formula, space group, method, lowest zone-center optical phonon frequency (negative if imaginary) [1/cm]
MgBePb2As4, "I-4, No. 82", PBEsol, 46.50